Computed values

[DFT-PBEsol] Ir5Ni in Cmmm: bulk elastic modulus = 356 GPa
[r2SCAN+D3(BJ)] TeAsI in No. 12: hole effective mass m_h* harmonically averaged over directions = 1.106 m₀
[EV93] K2TaSBr5 in No. 107 (remark: doubtful): hole effective mass m_h* harmonically averaged over directions = 1.448 m₀
[hybrid DFT (HSE06)] Fr2AgCl6 in No. 225, pressure: 4.5 GPa: density of states N(E) averaged over approximately E_F ± 0.2 eV = 0.276 states/eV per atom
[DFT-PBEsol] MoTi5ZrN7 in No. 160: density ρ = 6.406 g/cm³, ⟨d_NN⟩ = 2.119 Å, unit-cell edge length a = 3.011 Å, lattice parameter c = 51.97 Å, mean distance between the molybdenum site and the 6 closest atoms = 2.159 Å
[DFT (r2SCAN)] Y6WO12 in No. 148, under uniaxial strain of +2% in the [0001] direction, other dimensions fixed: hole effective mass m_h* harmonically averaged over directions = 2.248 m₀, strain energy E_s = 4.043 meV/atom, uniaxial stress (tension positive) = 5.030 GPa
[DFT (r2SCAN)] Ti4NbN5 in No. 139: average volume per atom = 10 Å3/atom
[SevenNet-0 (machine-learned potential)] ordered Si0.5Ge0.5 in No. 58: average volume per atom = 22 Å3/atom